Calculated properties

When Tl8HfMo6O24 [C2/m] is calculated with r2SCAN, the electron eff. mass (15° off the (100) normal) is 3.8 m₀, the electron effective mass along b is 4.4 m₀ and the effective electron mass at 15° to the c direction is 8.6 m₀.
When K3AcSb2O6 [P-3m1] is calculated with r2SCAN, the shortest Sb–O bond length is 1.94 Å, the shortest Ac–O bond length is 2.46 Å and the shortest K–O bond length is 2.90 Å.
We ran r2SCAN+U on TlNiF₆ [P1̄, triclinic] and found that its modulus of the Ni atomic spin moment with SO coupling is 0.94 Bohr magnetons and its net spin moment μ_S from a spin-orbit calculation is 1.00 μB per formula unit.
When RbLiZnH₄ [P2₁/m, monoclinic] is calculated with r2SCAN shifted to the HSE06 gap, the long-wavelength refractive index is 1.75, the optical dielectric constant is 3.07, the index of refraction at 589 nm is 1.79, the Δn(λ → ∞) is 0.029, the 589 nm birefringence is 0.034 and the constringence is 25.
When TaWIr₂ [Pmma, orthorhombic] is calculated with r2SCAN, the volume-normalized absorption cross section of a small nanosphere in water (400–700 nm) is 8.5 μm²/μm³ and the volume-normalized absorption cross section of a small nanosphere in water (700–1350 nm) is 5.8 μm²/μm³.
We ran r2SCAN on Na₂Cd₃(P₂O₇)₂ [P1̄, triclinic] and found that its conduction-band effective mass at 3° from the a axis is 0.42 m₀, its electron effective mass along an axis tilted 15 degrees from [11̄1̄] is 0.47 m₀ and its electron effective mass along an axis tilted 11 degrees from [011̄] is 0.55 m₀.
When Sc3Pd2CuIn3 [P-62m] is calculated with r2SCAN, the width of the hyperbolic region is 0.10 eV and the average interband dielectric loss factor ε″ over the 800–2500 nm band is 30.
We ran r2SCAN on Ni₃Pd₃Ge₂Si [P6̄2m, hexagonal] and found that its shortest Ni–Si bond length is 2.33 Å, its shortest Ni–Ge bond length is 2.38 Å and its shortest Pd–Si bond length is 2.44 Å.
When Sc₂Mg₂Ag₂CdTl [P4̄m2, tetragonal] is calculated with r2SCAN, the reflectance (λ = 450 nm) is 46 %, the reflectance (λ = 550 nm) is 37 %, the reflectance (λ = 633 nm) is 48 % and the reflectance (λ = 650 nm) is 50 %.
When Ga₄Al₃ [P6₃/m, hexagonal] is calculated with r2SCAN, the number of electrons in occupied 4s states per Ga atom is 1.2, the centroid of the occupied Ga 4s PDOS (E_F = 0) is -5.62 eV, the number of electrons in occupied 4p states per Ga atom is 1.9, the centroid of the occupied Ga 4p PDOS (E_F = 0) is -4.07 eV, the number of electrons in occupied 3p states per Al atom is 1.9 and the centroid of the occupied Al 3p PDOS (E_F = 0) is -4.25 eV.
When PbGaNpO₅ [C2/c, monoclinic] is calculated with r2SCAN, the average volume per atom is 15.5 A^3/atom.
When BiGeTeO₆ [P3̄1c, trigonal] is calculated with r2SCAN, the single-crystal elastic constant C11 is 262 GPa, the single-crystal elastic constant C12 is 141 GPa, the single-crystal elastic constant C13 is 98.3 GPa, the single-crystal elastic constant C33 is 165 GPa, the single-crystal elastic constant C44 is 69.1 GPa and the single-crystal elastic constant C15 is 20.6 GPa.